Simulation summary

BaBi<sub>3</sub>In<sub>3</sub> (space group R-3)
functional: r2SCAN+rVV10
principal EFG component V<sub>zz</sub> at the Ba site: 0.29 ×10²¹ V/m²
EFG asymmetry parameter η at the Ba site: 0.00
size of the Ba NMR quadrupolar coupling C<sub>Q</sub>: 1.68 MHz
highest Ba NQR frequency: 0.838 MHz
principal EFG component V<sub>zz</sub> at the In site: -6.09 ×10²¹ V/m²
EFG asymmetry parameter η at the In site: 0.68

Na4GeS4 (space group P-421c)
functional: r2SCAN
conduction-band density-of-states effective mass: 0.80 mₑ
conduction-band effective DOS at room temperature: 1.8e+19 cm⁻³
energy difference between the first and second conduction bands: 0.07 eV
effective mass (holes): 1.6 mₑ
hole DOS mass m<sub>dh</sub>: 2.5 mₑ
hole effective density of states (Nv) at room temperature: 9.9e+19 cm⁻³